Compound & Symmetry & System & Theory & Result \\
\hline
Co5MoSi4 & P4/mmm & at the lattice parameters of MoRu5Si4 & r2SCAN meta-GGA & theoretical Eg 0.0 eV \\
RuCr8 & I4/mmm & - & PET-OMat-S (machine-learned potential) & formation energy 0.0 eV/atom \\
HfVO4 & I41md & +0.5% uniaxial strain along [100] & DFT (PBEsol) & volume per atom 11 A^3/atom \\
Rb2Cu2STe & Amm2 & -1.5% uniaxial strain along [010] & r2SCAN meta-GGA & E_strain 0.530 meV per atom; longitudinal stress in uniaxial tension (+) or compression (−) -0.276 GPa \\